## L12 MnNi3 (Pm-3m)
r2SCAN, quasi-harmonic to first order results
mean linear thermal expansion at 300 K by r2SCAN: 11.3 10⁻⁶/K
mean linear thermal expansion from 300 to 1000 K by r2SCAN: 12.1 10⁻⁶/K
mean Grüneisen parameter at 300 K by r2SCAN: 1.82
thermal pressure coefficient at 300 K by r2SCAN: 6.23 MPa/K

## orthorhombic SnMg2Se4 (Cmmm, orthorhombic), temperature: 300
r2SCAN+rVV10 results
lattice thermal conductivity along c at 300 K by the Boltzmann equation in r2SCAN: 5.38 W/(m K)

## tetragonal Ga2BaTe4 (P4/nbm, tetragonal)
r2SCAN+rVV10 results
net magnetic moment: 0.0 μB/atom

## orthorhombic HfCuTlSe3 (Cmcm, orthorhombic)
HSE06 results
calculated band gap: 1.2 eV

## triclinic Nb3TiAg8Sr3O13 (P-1, triclinic)
r2SCAN+rVV10 results
spin polarisation of the current, negative for the minority spin: 0.00 %

## Ca3Ge2Cl12 (C2/m), gap: G0W0
the Bethe-Salpeter equation (on r2SCAN's bands, from G0W0's gap) results
calculated photon energy of the first bright exciton (counted from G0W0's gap): 4.85 eV

## hexagonal PdMg2 (P6222, hexagonal)
r2SCAN results
density: 4.95 g/cm³
energy above competing phases: 71 meV/atom
cohesive energy: 2.96 eV/atom
states at Fermi level: 0.38 per eV per atom

## tetragonal ordered ZnGe0.5Si0.5As2 (I-4, tetragonal), temperature: 300, bands: hse06, carriers: electrons, doping: 19
perturbation theory (r2SCAN) results
electronic permittivity, as AMSET was given it: 12.1

## In2Te3S2 (C2/m)
r2SCAN+rVV10 results
density: 5.29 g/cm³
energy above competing phases: 51 meV/atom
cohesive energy: 3.13 eV/atom

## Na2CuZrO4 (C2/m)
r2SCAN+U results
volume: 12 Å³/atom

## Ca4AgO5 (I4/m)
r2SCAN results
density: 4.28 g/cm³
energy above competing phases: 41 meV/atom
cohesive energy: 5.13 eV/atom
states at Fermi level: 0.42 per eV per atom

## (100) tetragonal Au4Ag3Pd5 surface (P-4m2, tetragonal)
r2SCAN results
surface energy: 1.4 J/m2

## (001) tetragonal InNb8Sb surface (P4/mmm, tetragonal)
r2SCAN results
work function: 4.8 eV

## tetragonal ordered Mg0.25Hg0.5Cd0.25Te (I-42m, tetragonal)
r2SCAN+rVV10 results
density: 6.34 g/cm³
energy above competing phases: 11 meV/atom
cohesive energy: 2.29 eV/atom

## cubic PtRuW6 (Pm-3, cubic)
time-dependent r2SCAN results
main peak of electron energy loss by TDDFT: 26.5 eV

## orthorhombic Al9Co3Nd2 (Cmcm, orthorhombic)
PBEsol, harmonic results
lowest optical phonon at Γ (negative if imaginary) by PBEsol: 97 cm⁻¹
highest phonon at Γ without the LO shift by PBEsol: 383 cm⁻¹
lowest phonon among the waves that double the cell (negative if imaginary) by PBEsol: 66 cm⁻¹
most imaginary phonon (negative, or 0 if there is none) by PBEsol: 0 cm⁻¹
top of the phonon spectrum by PBEsol: 383 cm⁻¹
mean phonon frequency by PBEsol: 232 cm⁻¹

## tetragonal ordered AgI0.5Br0.5 (I-42d, tetragonal)
DD-r2SCANH with spin-orbit coupling results
calculated band gap: 3.0 eV

## tetragonal CsHTe (P4/nmm, tetragonal)
HSE06 results
calculated band gap: 2.5 eV

## triclinic Sc4PdCaTlNa9O14 (P-1, triclinic)
r2SCAN results
net magnetic moment: 0.0 μB/atom

## V2WC3 (P63/mmc)
PBEsol results
shear modulus: 263 GPa
Young's modulus: 630 GPa

## monoclinic Zr3CrSc3MgN8 (P2/m, monoclinic)
r2SCAN results
calculated band gap: 0.0 eV

## orthorhombic Al3LiSi6 (Pmma, orthorhombic)
time-dependent r2SCAN results
main peak of electron energy loss by TDDFT: 16.0 eV

## monoclinic Mg6NO10H7F4 (P21, monoclinic)
r2SCAN+rVV10 results
bulk modulus: 49 GPa

## tetragonal AuPd2Sc (P4/mmm, tetragonal)
r2SCAN+rVV10 results
shear modulus: 70 GPa
Young's modulus: 184 GPa

## Ti3MoC3 (Cmcm)
r2SCAN results
shear modulus: 158 GPa
Young's modulus: 391 GPa

## orthorhombic AlBeAsTe (Pmn21, orthorhombic)
DD-r2SCANH with spin-orbit coupling results
calculated band gap: 2.4 eV

## Sc4Nb5C4N5 (P-3m1), spin-orbit: if heavy
r2SCAN results
logarithmic mean energy of the phonons that couple in r2SCAN, with any correction for spin-orbit coupling: 21.4 meV
London penetration depth without defects in r2SCAN, with any correction for spin-orbit coupling: 71 nm
coherence length without defects in r2SCAN, with any correction for spin-orbit coupling: 25 nm
spread of the superconducting gap over the Fermi surface in r2SCAN, with any correction for spin-orbit coupling: 90 %
product of λ and the phonons' mean square energy in r2SCAN, with any correction for spin-orbit coupling: 1144 meV²

## CdInAlSiP4 (Pc)
HSEsol results
net magnetic moment: 0.0 μB/atom

## Heusler alloy TiRu2Ge
HSE06 results
calculated band gap: 0.7 eV

## HfMo2O8 (C2/m), temperature: 300
Boltzmann equation in r2SCAN+rVV10 results
mean lattice thermal conductivity at 300 K by the Boltzmann equation in r2SCAN: 2.35 W/(m K)
lattice thermal conductivity in r2SCAN with dispersion forces at 300 K in the worst direction: 1.56 W/(m K)
ratio of the best direction's lattice thermal conductivity to the worst's at 300 K by the Boltzmann equation in r2SCAN: 2.11
mean width of the phonons, as a share of their frequency, in r2SCAN with dispersion forces at 300 K: 4.3 %
share of the lattice thermal conductivity that is tunnelling between modes at 300 K by the Boltzmann equation in r2SCAN: 16.00 %

## tetragonal YTlSe4 (I4/mcm, tetragonal)
r2SCAN+rVV10 results
formation energy: -1.1 eV/atom

## trigonal CaMg2P2O8 (P-3, trigonal)
r2SCAN results
volume: 13 Å³/atom